With r²SCAN, we obtain for HoMn6Ge6 [P6/mmm] a resistivity times mean free path along worst axis of 92.7 ×10⁻¹⁶ Ω m².